Simulation summary

1. HfTiNi3W (space group R3m, #160): HSE06 mean atomic volume 14.1 Å3/atom
2. Zn2SSe (space group P3m1, #156), pressure: 2 GPa: r2SCAN mean atomic volume 20.6 Å3/atom
3. P4SeTe5 (space group C2/m, #12): HSE06 mean atomic volume 25.8 Å3/atom
4. RbCdF2Br (space group P4mm, #99): MS-PBEl mean atomic volume 26.2 Å3/atom
5. AlBNP (space group Pmc21, #26), +3% biaxial strain parallel to (100): PET-OMat-S+D3(BJ) (machine-learned potential) mean atomic volume 11.9 Å3/atom
6. Zn3Se2Te (space group P3m1, #156): r²SCAN0 mean atomic volume 24.5 Å3/atom
7. Ba2SrCaS4 (space group Cmmm, #65): LDA mean atomic volume 27.8 Å3/atom
8. RbKH2 (space group R3m, #160): PBEsol mean atomic volume 23.7 Å3/atom
9. Ca2CN2F2 (space group P-3m1): PET-MAD-S 1.6 (machine-learned potential) mean atomic volume 14.2 Å3/atom
10. W3Mo3Al2 (space group R32, #155): PBEsol mean atomic volume 15.0 Å3/atom
11. Ta2Mo3N5 (space group P-6m2, #187): optPBE-vdW mean atomic volume 10.6 Å3/atom
12. Zr2ZnN (space group Cmcm, #63): r²SCAN+D3(BJ)+SOC mean atomic volume 15.4 Å3/atom
13. Ga3AlSbAs3 (space group Amm2): r2SCAN mean atomic volume 24.4 Å3/atom
14. Zr3N2 (space group R-3m): PET-OMat-S (machine-learned potential) mean atomic volume 14.6 Å3/atom
15. Zn3SeTe2 (space group Imm2): MS-B86bl mean atomic volume 26.9 Å3/atom
16. PbHg2ZnTe4 (space group Pmm2, #25): HSE06 mean atomic volume 36.4 Å3/atom